formula; symmetry; system; theory; remark; energy change ΔE on forming the pair from isolated defects [eV]
monoclinic Rb4Sn2Te9I; No. 8; close pair; HSE; doubtful: it includes the strain energy of another functional's geometry; -0.631
Mg5Pt20Zn13Sn2; I4; close pair; BEEF-vdW; doubtful: it includes the strain energy of another functional's geometry; 0.186
trigonal Ga12Al4AsN13P2; No. 156; far pair; r²SCAN; doubtful: the reference from which the result counts may be unsound; -1.487
Al2In13Ga9Se24; P3; far pair; rVV10; -; -0.088
monoclinic W4SiSe7; No. 12; middle pair; rMS-RPBEl; doubtful: it includes the strain energy of another functional's geometry; -0.573
triclinic Hf9TiN4; No. 2; middle pair; HSE; doubtful: it includes the strain energy of another functional's geometry; -0.094
monoclinic Au2SiSb5Se6; No. 8; far pair; r²SCAN; doubtful: it includes the strain energy of another functional's geometry; 0.153
monoclinic CdIn5Ga2As6Sb2; No. 8; far pair; r2SCAN-L; doubtful: it includes the strain energy of another functional's geometry; 0.006
IrPt11Ag4; Amm2; close pair; HSE; doubtful: it includes the strain energy of another functional's geometry; -0.067
triclinic Mo6S7Br; No. 1; close pair; r²SCAN; -; 0.522
rhombohedral SrMo6PS7; No. 148; far pair; LDA; doubtful: it includes the strain energy of another functional's geometry; -0.150
triclinic Cs6Na2Pb7Sb; No. 1; far pair; vdW-DF3-opt1; doubtful: it includes the strain energy of another functional's geometry; 0.112